Simulation summary

With DFT-r2SCAN, we obtain for tetragonal La₁₆MnPd₃₁B₃₂C₁₆ in I4̄2m, tetragonal an enthalpy of formation of -0.57 eV per atom. With r2SCAN+rVV10, we obtain for the (11-20) surface of CdInPSe in R3m a surface formation energy of 0.65 J/m². With DFT-HSE06, we obtain for tetragonal gadolinium orthovanadate in I4₁/amd, tetragonal (remark: the magnetic order is undecided) a site magnetic moment (max.) of 6.89 μB, a magnetization of 0.00 T and an energy of the lowest non-ferromagnetic order relative to the ferromagnetic state of -1 meV per magnetic atom. Calculations on Pb16RhTi15O48 in I4mm with DFT-r2SCAN yield an enthalpy of formation of -2.44 eV per atom. Calculations on Ruddlesden-Popper bilayer calcium ruthenate with r2SCAN+U yield a density ρ of 4.91 g/cc and an E_compound − E_competing phases of -3 meV per atom. Calculations on the (110) surface of AlC4N2H4Br3 in C2/c with r2SCAN+D4 yield a surface formation energy of 0.15 J/m². With DFT-HSE06, we obtain for trigonal Rb₂₄La₇BiSb₁₆O₄₈ in P3̄m1, trigonal a calculated bandgap energy of 3.81 eV. Calculations on rhombohedral LiNbTeO₆ in R3, rhombohedral with DFT-r2SCAN yield an atomic volume of 11.3 A^3/atom. Calculations on a (101̄2)-oriented surface of hexagonal ZnTi₃N₂ in P6₃/mmc, hexagonal with DFT-r2SCAN yield a surface formation energy of 1.98 J/m². With DFT-r2SCAN, we obtain for monoclinic Rb₃BAs₂ in C2/c, monoclinic a magnetization M of 0.00 Bohr magnetons per atom. With DFT-r2SCAN, we obtain for a (211)-oriented surface of cubic Ru₁₆SnSi₁₅ in Fm3̄m, cubic a work function φ of 4.70 eV. With r2SCAN+rVV10, we obtain for cubic perovskite strontium metasilicate a crystal elongation from the Wulff construction of 1, a Wulff shape flatness of 1, a dominant facet family's share of the equilibrium crystal shape (ECS) area of 100 %, a Wulff-averaged surface energy of 0.82 J/m², an energy of formation of a 5 nm nanocrystal of -3.025 eV per atom and a Wulff shape sphericity Ψ of 0.95.